{"compound": "rhombohedral RuIr2Co2 intermetallic", "space_group": "R-3m, no. 166", "system": "(0001) slab, 10.5 Å thin film", "method": "BEEF-vdW", "remark": "doubtful: it includes the strain energy of another functional's geometry", "surface energy [J/m²]": 1.8}
{"compound": "trigonal Ag2TeI6", "space_group": "P-31m, no. 162", "system": "two-dimensional (2D) nanosheet, layer count 4", "method": "HSE06+D3", "cleavage energy [J/m²]": 0.1}
{"compound": "hexagonal BaCrS3 (barium chromium sulfide)", "space_group": "P6_3/mmc, no. 194", "method": "HSE06", "computed band gap [eV]": 0.0}
{"compound": "tetragonal CuHg2AlSe4 (copper mercury aluminum selenide)", "space_group": "I-4, no. 82", "method": "LDA", "formation energy [eV per atom]": -0.4}
{"compound": "tetragonal Co8PdS8 (cobalt palladium sulfide)", "space_group": "I4/mmm, no. 139", "system": "Zn atom occupying a Co lattice site, site fraction 1/16", "method": "BEEF-vdW", "density of states within about 0.4 eV of the Fermi level [states/eV per atom]": 0.617}
{"compound": "hexagonal Mg3PdAl3Ge2 (magnesium palladium aluminum germanide)", "space_group": "P-62m, no. 189", "method": "r2SCAN", "lattice constant a [Å]": 6.731, "lattice constant c [Å]": 4.020, "density [g/cm³]": 4.270, "mean distance to the nearest neighbour [Å]": 2.637, "mean distance from Ge to its 9 nearest neighbours [Å]": 2.779}
{"compound": "cubic PdBiTe (palladium bismuth telluride)", "space_group": "P2_13, no. 198", "system": "(001) slab, 13.3 Å thin film", "method": "vdW-DF3-opt1", "remark": "doubtful: it includes the strain energy of another functional's geometry", "surface energy [J/m²]": 0.6}
{"compound": "cubic TiNbVIr intermetallic", "space_group": "F-43m, no. 216", "method": "PBEsol", "density of states within about 0.2 eV of the Fermi level [states/eV per atom]": 0.643, "mean Fermi velocity [10⁵ m/s]": 4.256, "shear modulus (Hill average) [GPa]": 96.77, "Young's modulus (Hill average) [GPa]": 254.1, "elastic constant C11 [GPa]": 385.8, "elastic constant C12 [GPa]": 146.2}
{"compound": "tetragonal ordered Ba0.5Ca0.5Te2", "space_group": "P4/nbm, no. 125", "method": "r2SCAN", "computed band gap [eV]": 0.5}
{"compound": "rhombohedral CsAuF6 (cesium gold fluoride)", "space_group": "R-3, no. 148", "system": "(11-20) slab, 4.0 Å thin film", "method": "r2SCAN+SOC", "ionization energy [eV]": 8.8}
{"compound": "monoclinic ordered In0.625Al0.375N", "space_group": "Pm, no. 6", "system": "C atom occupying a N lattice site (site 1 of 6), site fraction 1/16", "method": "PBEsol", "substitution energy [eV]": 3.5}
{"compound": "monoclinic Y2Se3 (yttrium selenide)", "space_group": "C2/m, no. 12", "system": "neutral Se vacancy defect (site 2 of 2), Se-rich environment, 30 atoms per supercell", "method": "PET-OMat-S+D3(BJ) (machine-learned potential)", "formation energy [eV]": 4.1}
{"compound": "cubic Hf3N4", "space_group": "I-43d", "system": "Ni substituting for Hf, 1 in 12", "method": "PBEsol+DMFT", "largest lasting moment of a d shell in the paramagnet [μB]": 0.981, "largest instantaneous moment of a d shell [μB]": 1.401}
{"compound": "cubic Ra2LaOsO6 (radium lanthanum osmium oxide)", "space_group": "Fm-3m, no. 225", "system": "neutral O vacancy defect, 30-atom simulation cell", "method": "PBEsol", "remark": "not the ground state; doubtful: the cell isn't fully relaxed", "density of states within about 0.4 eV of the Fermi level [states/eV per atom]": 0.277, "spin polarisation near the Fermi level [%]": -47.59, "net spin moment of the cell [μB]": 8.998, "largest spin moment on one atom [μB]": 1.491}
{"compound": "monoclinic RhPt5Zn6 intermetallic", "space_group": "P2/m, no. 10", "method": "LDA", "density of states within about 0.4 eV of the Fermi level [states/eV per atom]": 0.282}
{"compound": "rhombohedral Y8CTe3S3", "space_group": "R-3m, no. 166", "method": "r2SCAN", "lattice constant a [Å]": 7.984, "lattice constant c [Å]": 20.98}
{"compound": "rhombohedral TaNb2WS8 (tantalum niobium tungsten sulfide)", "space_group": "R3m, no. 160", "system": "Br atom occupying a S lattice site (site 5 of 8), site fraction 1/24", "method": "r2SCAN+D3(BJ)", "substitution energy [eV]": -0.1}
{"compound": "rhombohedral Sc2PBi", "space_group": "R-3m, no. 166", "method": "HSE06", "density of states within about 0.4 eV of the Fermi level [states/eV per atom]": 0.254}
{"compound": "rhombohedral MgNi2SbO6", "space_group": "R3, no. 146", "system": "Pd atom occupying a Ni lattice site (site 2 of 2), site fraction 1/8", "method": "PBEsol", "density of states within about 0.4 eV of the Fermi level [states/eV per atom]": 0.243, "spin polarisation near the Fermi level [%]": 35.74, "net spin moment of the cell [μB]": 11.89, "largest spin moment on one atom [μB]": 1.309}
{"compound": "cubic YbIr intermetallic", "space_group": "Pm-3m, no. 221", "method": "r2SCAN+SOC", "remark": "doubtful", "density of states within about 0.2 eV of the Fermi level [states/eV per atom]": 5.740}
{"compound": "tetragonal SrLa5In4 intermetallic", "space_group": "P4/mmm, no. 123", "system": "(110) slab, 11.0 Å thin film", "method": "r2SCAN", "mean distance to the nearest neighbour [Å]": 3.384, "distance between the film's outermost nuclei [Å]": 9.055, "shortest distance between two atoms [Å]": 3.160}
{"compound": "Ca2Zn2In", "space_group": "P4/mbm", "method": "OFR2", "density of states within about 0.4 eV of the Fermi level [states/eV per atom]": 0.572}
{"compound": "1T-TiSSe", "space_group": "P3m1", "system": "sheet, 1 layer", "method": "r2SCAN", "work function [eV]": 5.5}
{"compound": "orthorhombic Sc2ZrO (scandium zirconium oxide)", "space_group": "Cmmm, no. 65", "system": "(100) slab, 7.2 Å thin film", "method": "r2SCAN", "surface energy [J/m²]": 1.3}
{"compound": "Ba4PbAt4", "system": "(001)-oriented slab, film thickness ~11 Å, plane indexed on the ordered lattice", "method": "r2SCAN", "electron affinity [eV]": 2.7}
{"compound": "tetragonal ZrTa4 intermetallic", "space_group": "I4/m, no. 87", "method": "HSE03", "density of states within about 0.4 eV of the Fermi level [states/eV per atom]": 1.167}
{"compound": "rhombohedral Po", "space_group": "R-3m, no. 166", "method": "HSE06", "density of states within about 0.4 eV of the Fermi level [states/eV per atom]": 0.508}
{"compound": "CaRhGa3", "space_group": "I4mm", "system": "(100) surface, 12.6 Å film", "method": "OFR2", "remark": "doubtful: the cell's symmetry or starting geometry may have kept it from a lower structure", "density of states within about 0.2 eV of the Fermi level [states/eV per atom]": 0.529}
{"compound": "trigonal MoN (molybdenum nitride)", "space_group": "P31c, no. 159", "system": "As atom occupying a Mo lattice site (site 1 of 2), site fraction 1/24", "method": "HSE03", "density of states within about 0.4 eV of the Fermi level [states/eV per atom]": 0.319}
{"compound": "Au4Ag3", "space_group": "Immm", "system": "(010) surface, 10.2 Å film", "method": "PBEsol", "density of states within about 0.2 eV of the Fermi level [states/eV per atom]": 0.280}
{"compound": "rhombohedral V3Cr3Ge2 (vanadium chromium germanide)", "space_group": "R32, no. 155", "method": "PET-OMat-S (machine-learned potential)", "bulk modulus [GPa]": 203}
{"compound": "Al8AsSb7", "space_group": "P3m1", "system": "B substituting for Al (site 6 of 8), 1 in 32", "method": "HSE06", "computed widest gap near the Fermi level [eV]": 0.780, "computed gap between filled and empty levels [eV]": 0.780}